DFT results

| crystal | symmetry | functional | remark | energy of mixing from Cu2O and Cu2Se in the Pn-3m structure [meV/atom] |
|---|---|---|---|---|
| Cu8SeO3 | F-43m | DFT (LDA) | doubtful: the cell and its end members may not have kept one structure | 107.8 |